Computed values

| compound | case | theory | result |
|---|---|---|---|
| second intermediate in the aqueous cleavage of the Si-O bond of Si(OSi(OH)3)F2-OSi(OH)3 (a cluster model of SiO2) by acid hydrolysis with H3O⁺ | 3 further explicit waters, etchant at 1 mol/L, associative path; at this point: adduct | B3LYP-D4/C-PCM | Si-O bond distance (bond to the leaving group) 1.832 Å |
| Si(OSiH<sub>3</sub>)(OH)<sub>2</sub>-OSiH<sub>3</sub> cluster model of SiO<sub>2</sub> at the second transition state of Si–O cleavage by F⁻(aq) | 6 further explicit waters, etchant at 1 mol/L, associative path; at this point: Si-O breaks | B3LYP-D4/C-PCM | Si-O bond distance (bond to the leaving group) 2.438 Å; imaginary frequency (absolute value) 98 cm-1 |
| second transition state in the aqueous cleavage of the Si-O bond of Si(OH)3-OH by OH⁻ | no further explicit waters, etchant at 1 mol/L, associative path; at this point: Si-O breaks | B3LYP-D4/C-PCM | Si-O bond distance (bond to the leaving group) 2.399 Å; imaginary frequency (absolute value) 196 cm-1 |
| second intermediate in Si–O bond cleavage of SiF<sub>3</sub>-OSi(OH)<sub>3</sub> (SiO<sub>2</sub> cluster model) by HF in water | 6 further explicit waters, etchant at 1 mol/L, associative path; at this point: adduct | B3LYP-D4/C-PCM | Si-O bond distance (bond to the leaving group) 1.714 Å |
| the third intermediate in the aqueous cleavage of the Si-O bond of SiF3-OSi(OH)3 (a cluster model of SiO2) by H3PO4 | 1 further explicit water, etchant at 1 mol/L, associative path; at this point: adduct | B3LYP-D4/C-PCM | Si-O bond distance (bond to the leaving group) 1.948 Å |
| the second transition state in the aqueous cleavage of the Si-O bond of Si(OSiH3)2(OH)-OH (a cluster model of SiO2) by acid hydrolysis with H3O⁺ | 3 further explicit waters, etchant at 1 mol/L, associative path; at this point: Si-O breaks | B3LYP-D4/C-PCM | Si-O bond distance (bond to the leaving group) 2.317 Å; imaginary frequency (absolute value) 152 cm-1 |
| fourth transition structure for aqueous-phase cleavage of Si-O in SiF<sub>3</sub>-OSiH<sub>3</sub> by HF<sub>2</sub>⁻ ion, as a cluster model of SiO<sub>2</sub> | 2 further explicit waters, etchant at 1 mol/L, associative path; at this point: Si-O breaks | B3LYP-D4/C-PCM | Si-O bond distance (bond to the leaving group) 3.165 Å; imaginary frequency (absolute value) 61 cm-1 |
| intermediate (INT) along the aqueous-phase pathway for Si–O bond breaking by F⁻ in the Si(OSiH<sub>3</sub>)F<sub>2</sub>-OSiH<sub>3</sub> cluster model of SiO<sub>2</sub> | no further explicit waters, etchant at 1 mol/L, associative path; at this point: adduct | B3LYP-D4/C-PCM | Si-O bond distance (bond to the leaving group) 1.661 Å |
| first transition state in the aqueous cleavage of the Si-O bond of Si(OH)3-OSi(NH2)3 (a cluster model of silicon oxynitride) by HF2⁻ | 3 further explicit waters, etchant at 1 mol/L, associative path; at this point: Si-F forms | B3LYP-D4/C-PCM | Si-O bond distance (bond to the leaving group) 1.629 Å; imaginary frequency (absolute value) 192 cm-1; interatomic distance r(Si-F) for the developing bond 2.247 Å; angle θ between the incipient bond and the bond to the leaving group (LG) 84 deg |
| third transition state in the aqueous cleavage of the Si-O bond of Si(OSiH3)2(OH)-OH (a cluster model of SiO2) by F⁻ with NH4⁺ | 3 further explicit waters, etchant at 1 mol/L, its parts already together, associative path; at this point: Si-O breaks and H transfer | B3LYP-D4/C-PCM | Si-O bond distance (bond to the leaving group) 2.202 Å; imaginary frequency (absolute value) 102 cm-1 |
| homogeneous gas-phase protolytic reaction between SiCl<sub>4</sub> and CH<sub>3</sub>C(O)OH producing SiCl<sub>3</sub>OC(CH<sub>3</sub>)(O) and HCl | - | ωB97X-D3(BJ) | d(Si–O) of the new bond in the first product 1.65 Å; Si–O Mayer bond order in the first product (new bond) 1.18; Hirshfeld charge q(Si) in the first product 0.41 e; newly formed H–Cl bond distance in product 2 1.28 Å; Mayer bond order of the new H-Cl bond in the second product 0.99 |
| the first intermediate in the aqueous cleavage of the Si-O bond of SiF3-OSiH3 (a cluster model of SiO2) by OH⁻ | 2 further explicit waters, etchant at 1 mol/L, associative path; at this point: adduct | B3LYP-D4/C-PCM | Si-O bond distance (bond to the leaving group) 1.669 Å |